Simulation summary

formula	space group	system	theory	remark	defect formation energy of the 0 charge state for E_F at the valence band edge [eV]	defect formation energy of the -1 charge state for E_F at the valence band edge [eV]
AsGe₂P₃Zn₂	C2	As vacancy, in the growth limit that most favours this defect	r²SCAN with HSE06 band edges	further charges may be stable	1.74	2.40